Calculated properties

| Compound | Symmetry | Method | Formation enthalpy [eV/atom] |
|---|---|---|---|
| PdCuAu2 | Fm-3m | r²SCAN | -0.07 |